{"formula": "ZnAl", "sg": "P4/mmm", "xc": "HSE06", "calculated VBM–CBM gap [eV]": 0.00}
{"formula": "Ba2SnBi2", "sg": "Cmc21", "case": "(100) surface, 9.4 Å film", "xc": "PET-MAD-S 1.6 (machine-learned potential)", "surface energy [J/m2]": 0.53}
{"formula": "ThPt2", "sg": "I4/mmm", "case": "(100) surface, 8.3 Å film", "xc": "HLE17", "electronic DOS in a window of about ±0.2 eV centered on the Fermi energy [states/eV per atom]": 0.702}
{"formula": "(10-11) BaZn2Bi2 surface", "sg": "P-3m1", "case": "slab thickness = 3.6 Å", "xc": "r²SCAN+SOC", "VBM depth below vacuum [eV]": 3.62}
{"formula": "ordered NaSe0.25S0.75", "sg": "P3m1", "xc": "SevenNet-0 (machine-learned potential)", "polycrystalline shear modulus in the Voigt-Reuss-Hill approximation [GPa]": 10.08, "modulus of elasticity (Hill average) [GPa]": 26.14, "maximum zone-centre vibrational frequency of the computational cell [cm-1]": 461.4, "energy relative to the composition-weighted average of NaSe and NaS in their P63/mmc forms [meV atom⁻¹]": 0.959, "VRH Poisson's ratio": 0.297, "vL (polycrystal) [km/s]": 3.850}
{"formula": "Pd8Cu", "case": "(110) film, about 12 Å thick ({100} on the underlying cubic axes)", "xc": "mBEEF", "electronic DOS in a window of about ±0.2 eV centered on the Fermi energy [states/eV per atom]": 1.366}
{"formula": "Cd4SSe3", "sg": "Pmn21", "case": "Sb substituting for Se (site 1 of 2), 1 in 12", "xc": "r2SCAN", "energy of substitution [eV]": 2.50}
{"formula": "Fe4Co3Pd", "sg": "I41/amd", "xc": "r2SCAN", "S-wave velocity of the polycrystalline material [km/s]": 2.944, "Debye temperature (elastic) [K]": 427.6}